{"formula": "AlH₃(N(CH₃)₃) adsorbed on the Mo(110) surface", "xc": "detailed balance with unit sticking on r2SCAN+rVV10//rev-vdW-DF2", "remark": "the same calculation in rev-vdW-DF2 missed its lab check on binding energies; some starts fell apart, so it may be short-lived", "log10(kd/s⁻¹) for desorption at 200 °C": -24.0, "log10(kd/s⁻¹) for desorption at 300 °C": -16.8, "log10(kd/s⁻¹) for desorption at 400 °C": -11.8}